First-principles data

Task: estimate the r2SCAN result for Sc2NiS in R-3m.
Answer: atomic volume 18 Å³/atom